Computed values

[r²SCAN+rVV10] Si(100)-(2×1) with two Cl per dimer, one on each dimer atom, reaction GeCl4 → GeCl3* + Cl* (opening one of the surface's Si-Si bonds), 1.18 nm² cell (remark: this method missed its lab check on barriers; a higher saddle may lie on the way; its electronic state is in doubt; the saddle covers only part of the step): reaction barrier from the adsorbed state = 2.18 eV, ΔE‡ relative to the separated reactants = 1.89 eV
[r²SCAN+rVV10] freestanding (111)-oriented Hf0.5Zr0.5O2 thin film 5 cation layers thick, cut from the ferroelectric orthorhombic Pca2_1 phase, polar axis c, Hf and Zr in alternate planes, with 4 H2O taken up on each face per 45 Å² cell (remark: not checked against measurements): average Bader charge on the cations of cation plane 1, counting from the surface with positive polarization charge = 2.67 e, average Bader charge on the cations of cation plane 2, counting from the surface with positive polarization charge = 2.67 e, average Bader charge on the cations of cation plane 3, counting from the surface with positive polarization charge = 2.67 e, average Bader charge on the cations of cation plane 4, counting from the surface with positive polarization charge = 2.68 e, average Bader charge on the cations of cation plane 5, counting from the surface with positive polarization charge = 2.68 e
[binary-encounter-Bethe (BEB) theory on Hartree-Fock orbitals with an ωB97M-V threshold] gaseous Si(vinyl)3, name: trivinylsilicon (remark: not checked against measurements): total EI cross section (50 eV) = 17.1 Å², total EI cross section (70 eV) = 17.8 Å², total EI cross section (100 eV) = 17.0 Å², total EI cross section (200 eV) = 13.2 Å², total EI cross section (500 eV) = 7.59 Å², total EI cross section (1000 eV) = 4.57 Å²
[r²SCAN] copper-containing Σ = 13 (510)[001] symmetrical tilt boundary in body-centred cubic Mo, interstitial, 3.95 solute atoms per nm²: smallest distance between an copper atom and any molybdenum atom = 2.52 angstrom, Bader charge on the copper solute = -0.70 e, dilation normal to the GB plane relative to the clean GB = 0.33 angstrom
[transition-state theory on rev-vdW-DF2//r²SCAN+rVV10] a-Al2O3 with an OH site density of 7.2 sites/nm², MoOF4 adsorbed on a full inhibitor layer of bis(dimethylamino)dimethylsilane (bound by SiMe2(NMe2)2 + H* → SiC4H12N* + C2H7N; 1.8 per nm²), 1.11 nm² cell, gas at 10 Pa (remark: not checked against measurements; one patch of a glass that a learned potential made; the slab has a lower form; with estimated vibrations): log10 of the equilibrium site occupancy (fraction of sites) by the intact molecule at 400 °C, neglecting reactions = -5.8
[DD-r²SCAN] InGaZnO4 (P2/m), Au on Ga's site, with its cations ordered, net spin 0 μB at charge 0 and 1 μB at charge -1 (remark: such values missed their lab check): relaxation energy in charge state 0, from the equilibrium geometry of charge state -1 = 1.22 eV, Huang–Rhys factor S for relaxation in charge state 0 from the geometry of charge state -1 = 44, effective phonon energy ħΩ in charge state 0, along the 0/-1 configuration coordinate = 24 meV, relaxation energy in charge state -1, from the equilibrium geometry of charge state 0 = 1.44 eV, Huang–Rhys factor S for relaxation in charge state -1 from the geometry of charge state 0 = 57, effective phonon energy ħΩ in charge state -1, along the 0/-1 configuration coordinate = 22 meV
[optB88-vdW on rev-vdW-DF2 geometries] bare Ru(0001), ordered monolayer of the thiol C12H10S (R-SH → RS* + ½ H2, R = biphenyl-4-yl), 4.54 molecules per nm², 2 per cell (remark: this kind of calculation missed its lab check; such changes were mostly too negative; noisy by about 0.05 eV): work function difference (coated minus uncoated) = -2.04 eV
[r²SCAN+rVV10] HCl-covered rutile SnO2(110) (3.1 HCl/nm², initially bare), reaction HCl(g) → HCl(surface, split or whole), 1.29 nm² cell (remark: not checked against measurements; sensitive to the slab's thickness): average reaction energy from zero to this coverage = -2.35 eV, average reaction energy from 2.3 per nm² to this coverage = -2.02 eV
[r²SCAN ΔSCF] HfO2 (monoclinic, (010) orientation) between TiN(001) electrode layers, O atom (bonded to 3 Hf at 2.06 to 2.18 Å; 4.4 Å into the monoclinic HfO2(010) from the electrode's outer plane) in a stack (remark: atoms' shifts narrowly missed their lab check; one small model of the interface; the stack has a lower, rebuilt form; the shift's zero is unsure by a few tenths of an eV): O 1s core-level shift with respect to the mean binding energy 3–5.5 Å from the metal in m-HfO2(010) = 0.33 eV
[ωB97M-V/SMD//B3LYP-D4 with no outer waters] aqueous-phase ligand exchange between [Si(OH)4] and C3H6O3 yielding [Si(C3H5O3)(OH)3] + H2O, ligand, in any protonation state: L-lactate (remark: not checked against measurements, and ωB97M-V/SMD's mean absolute error on binding constants is 8.1 log units): log_10 K (25 °C) = -2.3, standard reaction free energy ΔG° at 25 °C = 13.1 kJ/mol
[HSE06 on r²SCAN geometries] amorphous In-Ga-Zn oxide (In:Ga:Zn = 3:1:1), O atom (neighbours Zn at 1.99 Å (which has 4 O), Zn at 2.08 Å (5 O), In at 2.17 Å (5 O), Zn at 2.22 Å (4 O); H at 1.99 Å; 1.99 Å from the defect) with the most spin in its sphere at interstitial H (charge 0; as H on metal; nearest metals In at 1.9 Å, Ga at 2.0 Å, Zn at 2.4 Å, In at 3.5 Å and Zn at 3.6 Å) (remark: a learned potential made the glass; the structure isn't a minimum in HSE06; this form is never the stable one in HSE06): local s spin magnetization inside the PAW sphere = 0.009 electrons, p-electron spin moment of the atom within its PAW sphere = 0.340 electrons
[transition-state theory with Eckart tunneling on ωB97M-V//ωB97X-D3(BJ)] homogeneous gas reaction HfF4 + SiH3 → HfF3 + SiH3F (abstraction route) (remark: not checked against measurements; strong spin-orbit coupling is left out): log10 rate constant (cm3 molecule-1 s-1, 100 °C, high-P limit) = -18.6, log10 rate constant (cm3 molecule-1 s-1, 200 °C, high-P limit) = -17.3, log10 rate constant (cm3 molecule-1 s-1, 300 °C, high-P limit) = -16.5, log10 rate constant (cm3 molecule-1 s-1, 400 °C, high-P limit) = -15.9
[r²SCAN+rVV10] freestanding (011)-oriented ZrO2 thin film 8 cation layers thick, cut from the ferroelectric orthorhombic Pca2_1 phase, polar axis c, at +1.5% biaxial strain, bare, faces named by its polarization as cut (remark: not checked against measurements; the film left that phase as it relaxed, and what it became depends on the search): cation interlayer distance d_1,2, counted from the positive polar face = 1.076 angstrom, cation interlayer distance d_2,3, counted from the positive polar face = 2.531 angstrom, cation interlayer distance d_3,4, counted from the positive polar face = 1.218 angstrom, cation interlayer distance d_4,5, counted from the positive polar face = 2.442 angstrom, cation interlayer distance d_5,6, counted from the positive polar face = 1.219 angstrom, cation interlayer distance d_6,7, counted from the positive polar face = 2.531 angstrom
[RPBE ΔSCF on r²SCAN+rVV10 geometries] pristine W(110), C atom (in C5H5; bonded to H and 2 C, and to 2 W of the surface) of the adsorbed product of the step RuCp2 → Ru(C5H5)* + C5H5*, coverage 0.88 per nm² (remark: not checked against measurements; the product may have lower forms): C 1s core-level shift relative to C bonded to H, 2 C and Ru in gas-phase RuCp2 (adsorbate-free surface's work function added) = -1.04 eV
[scalar-relativistic CCSD(T)] neutral B atom interacting with a neutral Au atom in vacuum, lowest electronic state found, relative to the separate atoms (remark: not checked against measurements): two-body interaction energy at 1.1 Å separation = 24.26 eV, two-body interaction energy at 1.2 Å separation = 13.23 eV, two-body interaction energy at 1.3 Å separation = 6.335 eV, two-body interaction energy at 1.4 Å separation = 1.998 eV, two-body interaction energy at 1.5 Å separation = -0.694 eV, two-body interaction energy at 1.6 Å separation = -2.309 eV
[ωB97M-V/SMD//B3LYP-D4] Si-O scission by HF with H3PO4 (aqueous, SiO2 modeled as the cluster Si(OSiH3)3-OH), 3 further explicit waters, etchant at 1 mol/L, its parts already together, associative path (remark: this method missed its lab check): ΔE_elec of the adduct intermediate Int3 vs. separated reactants = -37.9 kJ/mol, relative electronic energy of TS4 (Si–O bond breaking, separated reactants set to zero) = -34.5 kJ/mol, E_elec(PC) rel. to isolated reactants = -49.4 kJ/mol
[ωB97M-V/C-PCM//B3LYP-D4] Si–O bond cleavage in Si(OSiH3)(OH)2-OSiH3 (a cluster model of SiO2) by HF in aqueous solution, 3 further explicit waters, etchant at 1 mol/L, associative path (remark: this method missed its lab check): largest free energy barrier at 25 °C measured from the reactants or any preceding minimum = 63.7 kJ/mol, base-10 logarithm of the per-bond Eyring rate in s⁻¹ at 25 °C and an etchant concentration of 1 mol L⁻¹ = 1.6
[r²SCAN+rVV10] single Pb atom on freestanding pristine monolayer InSe, where it lands, in a periodic sheet of 64 atoms: HOMO energy referenced to vacuum at the atom-bearing face = -4.85 eV, lowest unoccupied molecular orbital (LUMO) energy with respect to the vacuum on the atom's side of the sheet = -3.72 eV
[HSE06 on r²SCAN geometries] amorphous multicomponent oxide with In, Ga and Zn cations in a mole ratio of 2:3:1, In atom (bonded to 4 O at 2.05 to 2.07 Å), defect-free, quenched sample 2 (remark: such values missed their lab check, which had only other elements; a learned potential made the glass): C_Q(¹¹⁵In) = -201 MHz
[r²SCAN] Ru atom dissolved interstitially in amorphous TiN, relaxed from the largest voids, mean over sites (remark: a learned potential made the glass): QB(Ru) at the TS of the lowest-Ea hop = -0.20 e, volume of the Bader basin of Ru at the easiest hop's saddle = 16.6 Å3, magnetic moment of Ru at the saddle point of the jump with the lowest migration barrier = 0.0 Bohr magnetons, distance between Ru and the closest neighboring atom at the saddle point of the lowest-barrier jump = 2.04 angstrom
[rev-vdW-DF2] Cu(hfac)2 adsorbed on Al-terminated θ-CuAl2(001) precovered with 2.7 CH3 per nm², 1.83 nm² cell, hfac: hexafluoroacetylacetonate (remark: this method missed its lab check on clean surfaces; the surface itself rearranges; it may split as it lands): adsorption energy (negative values indicate binding) = -6.08 eV, ΔE_ads relative to the clean surface (positive = weaker adsorption) = 0.08 eV
[r²SCAN] amorphous multicomponent oxide with In, Ga and Zn cations in a mole ratio of 10:1:1, O atom (bonded to 4 In; 2.29 Å from the defect) at interstitial H (charge +1; as a hydroxyl; nearest metals In at 2.5 Å, In at 2.6 Å, In at 2.6 Å, In at 2.9 Å and In at 3.1 Å) (remark: such values missed their lab check; a learned potential made the glass; the sign means little, as η is near 1): ¹⁷O QCC (C_Q) = 1.86 MHz, η (EFG) = 0.95
[LDA] polar Pca2₁ phase of HfO2 with 6.25 cat.% Ce, (001) film at -3% biaxial strain, one quasi-random Hf30Ce2O64 cell, lowest unconstrained path found for polarization reversal in 32 formula units (remark: not checked against measurements; the path passes a structure below both polar states): ferroelectric switching energy barrier = 34.6 meV per formula unit
[ωB97M-V//ωB97X-D3(BJ)] gaseous ZrF4(thf), name: tetrafluoro(tetrahydrofuran)zirconium (remark: not checked against measurements): VIE = 11.10 eV, adiabatic IE to a weakly bound cationic complex of fragments = 9.95 eV